Simulation summary

Formula	Symmetry	Case	Theory	Remark	Result
amorphous mixed oxide of indium, gallium and zinc in the atomic proportions 10:1:1	-	O atom (bonded to 3 In; 3.96 Å from the defect) at interstitial H (charge -1; as a hydroxyl; nearest metals In at 2.6 Å, Ga at 2.7 Å, In at 2.7 Å, In at 2.7 Å and In at 2.8 Å)	r2SCAN	not checked against measurements; a learned potential made the glass; it may ionize in a larger cell; metals trap two of the electrons, and in HSE06 such forms are almost never as stable as charge +1; without the cell's charged background, about 0.2 eV higher per unit of positive charge; with the core hole its sign may differ	initial-state O 1s binding-energy shift (relative to its element's mean in the defect-free film) -0.34 eV; initial-state O 1s binding-energy shift (relative to the same atom without the defect) 0.03 eV
organosilicate glass (SiCOH) with one methyl group to each Si (modelled as Si22C22O33H66)	-	reaction Si-CH3 + H2O → Si-OH + CH4 of one molecule with one Si-CH3 bond, at one 1.85 Å bond picked for a low transition state, with the attacked Si bonded to 2 O and 2 C, and the leaving C to 3 H and 1 Si at angles of 111°, 111° and 113° to the bond	transition-state theory on r²SCAN+rVV10	not checked against measurements; the glass is a bond-switching model; may be several orders of magnitude too high; no tunnelling or back reaction	log10 of the rate constant in s⁻¹ (once the molecule is beside the bond, 25 °C) -21.6; log10 of the rate per bond in s⁻¹ (in equilibrium with the gas at 1 bar, 25 °C) -21.9
rutile SnO2	P42/mnm	Sb_{Sn}–Zn_{Sn} center, q = -1	r2SCAN	-	Bader charge of O (mean over 2 atoms 1.3 Å from the defect's centre) -1.27 e; Bader charge of O (mean over 4 atoms 2.6 Å from the defect's centre) -1.27 e; Bader charge of O (mean over 2 atoms 3.4 Å from the defect's centre) -1.29 e; Bader charge of O (mean over 2 atoms 3.5 Å from the defect's centre) -1.28 e; Bader charge of O (mean over 2 atoms 3.9 Å from the defect's centre) -1.29 e; Bader charge of Sn (one atom 4.6 Å from the defect's centre) 2.57 e
an isolated pair of neutral Se and Te atoms	-	lowest electronic state found, relative to the separate atoms	scalar-relativistic r²SCAN	not checked against measurements	interaction energy (2.2 Å apart) -3.191 eV